DFT results

[r2SCAN+rVV10] Al3TlTe5 (No. 24): net moment = 0.00 μB per atom
[r2SCAN linear response, mean field] FeMnCsTe3 (No. 12): mean-field Néel temperature by linear response = 1336 K